First-principles data

Q: What does ωB97M-V/SMD//B3LYP-D4 with 12 explicit outer waters give for the reaction [La(H₂PO₄)(H₂O)₈]²⁺ + H₂PO₄⁻ ⇌ [La(H₂PO₄)₂(H₂O)₆]⁺ + 2 H₂O in aqueous solution (ligand, in any protonation state: phosphate) (remark: this method missed its lab check; the method's mean absolute error on like measurements is 2.5 log units)?
A: The binding constant expressed as log10 K at 25 °C is 2.4 and the standard reaction Gibbs energy at 25 °C is -13.9 kJ/mol.

Task: estimate the RPBE result for W solute at the fcc Cu Σ7 (321)[1̄11] STGB (1.05 solute atoms per nm²) (remark: the same calculation in r2SCAN missed its lab check).
Answer: solute segregation energy from its most stable site in bulk Cu to the most favourable segregation site (negative for exothermic segregation) -0.34 eV